Simulation summary

Compound, Symmetry, Theory, Remark, Energy of mixing from Zr2NiPtGe2 and Hf2NiPtGe2 in the P-4m2 structure [meV/atom]
Pt₃Ni₃Zr₄Hf₂Ge₆, P4̄m2, LDA, doubtful: it includes the strain energy of another functional's geometry, 0.028